{"formula": "lone rhodium adatom on suspended monolayer 1H-MoTe2 with a molybdenum monovacancy", "xc": "r2SCAN+rVV10", "remark": "not checked against measurements; leaving the opening costs more", "barrier to pass through the sheet from its deepest site [eV]": 4.30}
{"formula": "one W atom on free-standing pristine monolayer 1H-WSe2, at 4% biaxial tension", "xc": "RPBE on r2SCAN+rVV10 geometries", "remark": "not checked against measurements; the top is a crossing of two electronic states; assumes that the spin changes freely", "barrier to pass through the sheet from its deepest site [eV]": 3.46}
{"formula": "isolated Mn atom on a suspended pristine GaSe monolayer", "xc": "RPBE on r2SCAN+rVV10 geometries", "remark": "not checked against measurements", "barrier to pass through the sheet from its deepest site [eV]": 1.33}
{"formula": "W/1T-TiS2 monolayer with one upper-face S monovacancy (one W atom, no substrate)", "xc": "HSE06+rVV10 on r2SCAN+rVV10 geometries", "remark": "not checked against measurements; a lower path may be missing; the highest hop lies on one face, not in the crossing", "barrier to pass through the sheet from its deepest site [eV]": 2.64}